Calculated properties

| formula | theory | E − E_start [eV] |
|---|---|---|
| Si: the Si(001) surface with 1 P and 1 H added, structure 347be5 | PBEsol | -0.51 |